## surface reaction CH3N(CH3)CHCHN(CH3)CH3(ads) + O(ads) → CH3N(CH3)CHCN(CH3)CH3(ads) + OH(ads) on Co(0001)
r²SCAN+rVV10//rev-vdW-DF2 results
remark: the same calculation in rev-vdW-DF2 missed its lab check
activation barrier from the separately adsorbed reactants: 0.78 eV

## CoCl⁻ formation by electron attachment to gas-phase CoHCl with loss of a neutral hydrogen atom
r²SCAN-D4//ωB97X-D3(BJ) results
remark: not checked against measurements
thermochemical threshold energy at 0 K: 1.05 eV

## Ge–O hydrolysis (cluster: GeCl2(OH)-OGeH3, model for: GeO2, reagent and solvent: water), 3 further explicit waters, in pure water, associative path
ωB97M-V/SMD//B3LYP-D4 results
remark: this method missed its lab check
electronic energy of the reactant complex relative to the separated reactants: -34.2 kJ/mol
electronic energy of the first transition state relative to the separated reactants (Ge-O forms): -28.5 kJ/mol
electronic energy of the first intermediate relative to the separated reactants (adduct): -37.8 kJ/mol
electronic energy of the second transition state relative to the separated reactants (H transfer): -25.7 kJ/mol
electronic energy of the second intermediate relative to the separated reactants (adduct): -35.3 kJ/mol
electronic energy of the third transition state relative to the separated reactants (H transfer): -28.3 kJ/mol

## silicon (Si), vanadium in an interstitial position, charge +2, 3 unpaired electrons, no free-carrier scattering
r²SCAN + T-matrix and Boltzmann transport results
remark: this method missed its lab check on dopants that give free carriers; leaves out scattering by the defect's spin or reorientation
lattice thermal conductivity at 300 K (1e17 defects/cm³): 165 W/(m K)
lattice thermal conductivity at 300 K (1e18 defects/cm³): 163 W/(m K)
lattice thermal conductivity at 300 K (1e19 defects/cm³): 150 W/(m K)
lattice thermal conductivity at 300 K (1e20 defects/cm³): 97.4 W/(m K)
lattice thermal conductivity at 300 K (1e21 defects/cm³): 39.0 W/(m K)

## aqueous conversion of [TiO(C2F3O2)(OH)(H2O)3] (distorted octahedral, singlet, ligand bound by 1 carboxyl O) to [TiO(C2F3O2)(OH)(H2O)2] (square pyramidal, singlet, ligand bound by 1 carboxyl O), balanced by liquid water; ligand, in any protonation state: trifluoroacetate
ωB97M-V/SMD//B3LYP-D4 with no outer waters results
remark: not checked against measurements
standard Gibbs energy change at 25 °C: 2.8 kJ/mol

## elementary step CCHCHCHCCHO* + * → CCHCHCHC* + HCO* on Ir(211)
harmonic transition-state theory on optB88-vdW//rev-vdW-DF2 results
remark: the same calculation in rev-vdW-DF2 missed its lab check on barriers
log10 of the forward rate constant in s⁻¹ (200 °C): 7.8
log10 of the forward rate constant in s⁻¹ (300 °C): 8.8
log10 of the forward rate constant in s⁻¹ (400 °C): 9.6
log10 of the backward rate constant in s⁻¹ (300 °C, per site at unit coverages): 2.4

## gaseous MoCp2(NH2), name: amidobis(cyclopentadienyl)molybdenum
ωB97X-D3(BJ) results
shortest Mo-C distance (center to ligand): 2.263 Å
longest Mo-C distance (center to ligand): 2.313 Å
Mo-N distance: 2.057 Å
Cp-Mo-Cp angle: 146 degrees
Cp-Mo-N angle: 107 degrees

## loss of one H atom from adsorbed C2H5 to the Ru(0001) surface, leaving CH3CH* and H*
optB88-vdW//rev-vdW-DF2 results
remark: not checked against measurements
reaction energy (each species adsorbed separately): -0.38 eV